Calculated properties

[PET-OMAD-S (machine-learned potential)] Ga2AlB3N2P4 [Cm, monoclinic], +0.75% isotropic strain within the (001) plane: mean atomic volume = 13.1 Å3/atom
[LC-ωPBE] Eu2FeH6 [Fm-3m, cubic], +0.5% isotropic strain within the (001) plane: mean atomic volume = 10.9 Å3/atom